DFT results

With r2SCAN+rVV10, we obtain for the reaction H2(g) + CH3* → H* + CH4(g) (exchange with a surface group; the molecule's H atom bonds to the surface group's C atom, and the rest of the molecule stays on the surface) at a surface Ga atom on otherwise clean GaAs(110) (a neighbouring As bears H, 1.35 nm² cell) a transition-state Bader charge of the reacting Ga atom of 0.88 e and a transition-state Bader charge of the reacting C atom of -0.45 e.
With r2SCAN+rVV10, we obtain for the reaction N2H4(g) + H* → N2H3* + H2(g) (exchange with a surface group; the molecule's H atom bonds to the surface group's H atom, and the rest of the molecule stays on the surface) at a surface Ga atom on otherwise clean GaN(101̄0) surface (1.32 nm² cell) a transition-state Bader charge of the reacting Ga atom of 1.68 e and a transition-state Bader charge of the reacting N atom of -0.85 e.
With r2SCAN+rVV10, we obtain for the ligand transfer F* + AlCl(CH3)2 → CH3* + AlFCl(CH3), which hands CH3 to a top Ga atom (originally bonded to 3 F and 2 O; already with 1 CH3 in place of as many F) on fluorinated β-Ga₂O₃ (010) surface with an F coverage of 11.6 nm⁻² (1.37 nm² cell) (remark: the surface is metastable, as it has a lower form) a transition-state Bader charge of the reacting Ga atom of 1.60 e, a transition-state Bader charge of the reacting F atom of -0.85 e, a transition-state Bader charge of the reacting Al atom of 2.45 e and a transition-state Bader charge of the reacting C atom of -0.50 e.
Calculations on the reaction HfCl3* → HfCl2* + Cl* (further dissociation; following HfCl4 → HfCl3* + Cl*; the grafted Hf is bonded to three O of the surface) on clean amorphous InGaZnO₄ surface (1.16 nm² cell) with r2SCAN+rVV10 (remark: one patch of a glass that a learned potential made; other bonds change too; charges from the smooth valence density) yield a transition-state Bader charge of the reacting gallium atom of 1.91 e, a transition-state Bader charge of the reacting oxygen atom of -1.29 e, a transition-state Bader charge of the reacting hafnium atom of 2.54 e and a transition-state Bader charge of the reacting chlorine atom of -0.64 e.